## Ti6WO12 (titanium tungsten oxide) (space group #148)
HSE06 results
remark: doubtful: it includes the strain energy of another functional's geometry
heat of formation: -2.84 eV atom⁻¹

## intermetallic Ti6CuGa2 (space group #189)
r²SCAN results
heat of formation: -0.30 eV atom⁻¹

## Pt8Ge (platinum germanide) (space group #139)
HSE06 results
remark: doubtful: it includes the strain energy of another functional's geometry
heat of formation: -0.17 eV atom⁻¹

## Cd3Hg9S10Se2 (space group #6)
PBEsol results
heat of formation: -0.28 eV atom⁻¹

## intermetallic Ag2Cu3 (space group #166)
r²SCAN results
heat of formation: 0.12 eV atom⁻¹

## LaTl5S4 (lanthanum thallium sulfide) (space group #12)
r2SCAN+rVV10+SOC results
remark: doubtful: it includes the strain energy of another functional's geometry
heat of formation: -0.91 eV atom⁻¹

## Ca3Cu4Si2 (space group C2/m)
PET-OMat-S (machine-learned potential) results
heat of formation: -0.28 eV atom⁻¹

## Hf3ZrTi4Mn4Ru4 (space group #215)
PBEsol results
heat of formation: -0.44 eV atom⁻¹

## SnPbGe4Si10 (space group #38)
optB88-vdW results
heat of formation: 0.13 eV atom⁻¹

## Te2As2S (space group #2)
HSE06+D3(BJ) results
remark: doubtful: it includes the strain energy of another functional's geometry
heat of formation: -0.01 eV atom⁻¹

## TiNbAlN (titanium niobium aluminum nitride) (space group #187)
SevenNet-l3i5 (machine-learned potential) results
heat of formation: -1.01 eV atom⁻¹

## CeTiGe (cerium titanium germanide) (space group #129)
rMS-RPBEl results
remark: doubtful: it includes the strain energy of another functional's geometry
heat of formation: -0.59 eV atom⁻¹

## Cd4MgS3Se2 (space group #8)
HSE06 results
heat of formation: -0.89 eV atom⁻¹

## Ti7NbN8 (space group R-3m)
rev-vdW-DF2 results
remark: doubtful: it includes the strain energy of another functional's geometry
heat of formation: -1.83 eV atom⁻¹

## intermetallic Mo4WAl (space group #12)
HSE06 results
heat of formation: -0.08 eV atom⁻¹

## Cu2SnBr6 (copper tin bromide) (space group #148)
TM results
remark: doubtful: it includes the strain energy of another functional's geometry
heat of formation: -0.62 eV atom⁻¹